r2SCAN meta-GGA predicts that a S-for-O substitution neighboring a S-for-O substitution (SO–SO) in monoclinic hafnium oxide (charge +2, on the O site with 3 Hf at 2.04 to 2.14 Å) has an average net Bader charge of 2 oxygen atoms at a distance of 3.7 Å from the defect centre of -1.31 e, a q$_{Bader}$(O) for one atom 3.9 Å from the defect center of -1.30 e, a q$_{Bader}$(O) for one atom 4.1 Å from the defect center of -1.28 e and a q$_{Bader}$(O) for one atom 5.2 Å from the defect center of -1.32 e.

r2SCAN on r2SCAN+rVV10 geometries gives a surface O atom (bonded to Si, and to Ga of the adsorbate; 0.3 Å below the adsorbate-free surface's top heavy atom) beside the adsorbed product of the step O-GaEt2* → O-Ga(CH2CH2)* + C2H6 (earlier: GaEt3 binds at O-H and loses Et as C2H6) on α-cristobalite SiO2(101) with 4.9 single silanols per nm² (coverage 0.61 per nm²) (remark: the product may have lower forms) a net Bader charge of the oxygen atom in the ground state of -1.47 e and a Bader charge of O with the core hole (hole charge included) of -0.84 e.